Computed values

## B3Ni7 (0001) in P63mc, #186
RPA, on RPBE's structures results
CO adsorption energy (RPA): -1.47 eV

## B4 zinc oxide (10-10), sites: 1
the study of adsorption in the RPA (on RPBE's orbitals and r²SCAN+U's structures) results
CO adsorption energy (RPA): -0.31 eV

## Sr2PtGe in Cmcm, (100) surface, sites: 2
RPA, on RPBE's structures results
CO adsorption energy (RPA): -0.75 eV

## β-V2N in P-31m, (11-21) surface
RPA, on RPBE's structures results
CO adsorption energy (RPA): -2.92 eV

## InNSc2 (0001) in P63/mmc, #194, sites: 1
RPA, on RPBE's structures results
CO adsorption energy (RPA): -2.42 eV

## L10 NiPt (101), sites: 2
RPA, on RPBE's structures results
CO adsorption energy (RPA): -1.12 eV

## In2Pt3 (0001) in P63/mmc, #194, sites: 2
RPA, on RPBE's structures results
CO adsorption energy (RPA): -0.85 eV

## AuBe2Ru (001) in P4/mmm, #123
RPA, on RPBE's structures results
CO adsorption energy (RPA): -1.46 eV

## ZrSi2-type hafnium disilicide (010)
RPA, on RPBE's structures results
CO adsorption energy (RPA): -0.62 eV

## B2Ta3 (100) in P4/mbm, #127
RPA, on RPBE's structures results
CO adsorption energy (RPA): -2.12 eV

## C2MoTi (10-14) in R-3m, #166, sites: 2
the study of adsorption in the RPA (on RPBE's orbitals and r²SCAN's structures) results
CO adsorption energy (RPA): -0.59 eV